First-principles data

(100)-oriented In2GaP2As surface (space group I-4m2), 8.2-Å-thick slab by HSEsol => electron affinity (EA) 3.83 eV
(100)-oriented Ta7Mo surface (space group I4/mmm), 11.5-Å-thick slab by DFT-r2SCAN => γ_surf 2.62 J/m^2
(10-11)-oriented Ba2SeH2 surface (space group P-3m1), 10.4-Å-thick slab by DFT-HSE06 => ionization potential (IP) 3.47 eV
SrMgPdZn (space group R3m), neutral palladium-on-magnesium antisite (Pd_Mg), 32-atom host supercell, chemical potentials taken from the elemental phases by DFT-PBEsol => formation enthalpy -0.40 eV
Ba4Cd2AsP3 (space group Cm) by DFT-PBEsol => volume per atom 30.2 Å^3/atom
Hf2GaN (space group R3m), (11-20) surface, 9.5 Å film by DFT-HSE06 (remark: doubtful: it includes the strain energy of another functional's geometry) => γ_surf 2.03 J/m^2
cobalt indate (space group Fd-3m), neutral vacancy on the cobalt sublattice (V_Co), supercell size: 28 atoms by DFT-r2SCAN => total spin magnetic moment of the cell 11 μ_B, largest local spin magnetic moment μ_spin 2.953 μ_B
Pt2Te3Se (space group Pmc21) by DFT-PBEsol => mass density 10.10 g/cm3, mean nearest-neighbor separation 2.620 angstrom, lattice parameter a 3.998 angstrom, length of lattice vector b 5.146 angstrom, unit cell dimension c 13.62 angstrom, mean nearest-neighbour (NN) distance of tellurium for a coordination number of 3 2.689 angstrom
HgZn3SSe3 (space group Cm) by PET-MAD-S 1.6 (machine-learned potential) => formation energy per atom -0.73 eV atom⁻¹
CaAuZn2, (010)-oriented film, thickness ≈ 10 Å, indices referred to the ordered cell, Li substituted for the outermost Ca by DFT-r2SCAN (remark: doubtful) => average DOS within approximately ±0.2 eV of the Fermi level 0.355 states/eV per atom
Mo6IrCu (space group Pm-3), lithium-for-copper substitution (Li_Cu), substituted fraction x = 1/4 by GAM => average DOS within approximately ±0.4 eV of the Fermi level 1.034 states/eV per atom
In4Ga3P6As (space group Imm2), neutral vacancy on the indium sublattice (V_In) (site 2 of 4), supercell size: 28 atoms by r²SCAN+D3(BJ) (remark: doubtful: the moment doesn't fit the electron count, so bands are partly filled on this k-mesh) => total spin magnetic moment of the cell 1.344 μ_B, largest local spin magnetic moment μ_spin 0.215 μ_B
(010)-oriented Sn2Ge3Se4Te surface (space group Cm), 8.2-Å-thick slab by DFT (LDA) => electron affinity (EA) 4.21 eV
AcPtI, bromine-for-iodine substitution (Br_I) in a sheet, doped with 5.56% bromine by DFT-PBEsol => electron affinity (EA) 4.00 eV
Au5Cu4Al (space group P4/mmm), neutral gold-on-copper antisite (Au_Cu) (next to 1 Al, 8 Au and 5 Cu), supercell size: 40 atoms by DFT-PBEsol => average DOS within approximately ±0.4 eV of the Fermi level 0.291 states/eV per atom
Ba3InSb2O9 (space group P-3m1), neutral vacancy on the barium sublattice (V_Ba) (site 1 of 2), supercell size: 45 atoms by mBEEF => average DOS within approximately ±0.4 eV of the Fermi level 0.033 states/eV per atom
Co2Ga2Ge (space group P-3m1), silicon-for-gallium substitution (Si_Ga), substituted fraction x = 1/12 by r²SCAN+rVV10+SOC => average DOS within approximately ±0.4 eV of the Fermi level 0.576 states/eV per atom
Sr2AgCu3P4 (space group C222), manganese-for-copper substitution (Mn_Cu) (5-fold site), substituted fraction x = 1/9 by DFT-r2SCAN => ΔE_sub -0.24 eV
TiCoPtAl (space group I-4m2), neutral titanium-on-aluminum antisite (Ti_Al), supercell size: 32 atoms by DFT-r2SCAN (remark: doubtful: the cells may be in different spin or electronic states, so their differences needn't come from the stated change) => average DOS within approximately ±0.4 eV of the Fermi level 0.528 states/eV per atom, total spin magnetic moment of the cell 3.693 μ_B
(110)-oriented MgHfIr2 surface (space group Fm-3m), 6.7-Å-thick slab by DFT-PBEsol (remark: doubtful) => average DOS within approximately ±0.2 eV of the Fermi level 0.545 states/eV per atom
TaAu5 (space group C2/m), (100) surface, 11.9 Å film by DFT-HSE06 => average DOS within approximately ±0.2 eV of the Fermi level 0.300 states/eV per atom
tungstic oxide (space group P21/m) by r²SCAN+rVV10 (remark: doubtful) => electron effective mass m* 0.32 mₑ [measured: WO3 (P21/c): electron mass 0.9 m_e (298 K, approximate value)]
VP2O7 (space group C2/c), tantalum-for-vanadium substitution (Ta_V), substituted fraction x = 1/4 by r²SCANh => total spin magnetic moment of the cell 4 μ_B, largest local spin magnetic moment μ_spin 1.507 μ_B
TaW6, (10-10)-oriented film, t_film ≈ 10 Å, surface ∥ parent {541}_cubic, outermost W → Mo by DFT-PBEsol => work function Φ 4.49 eV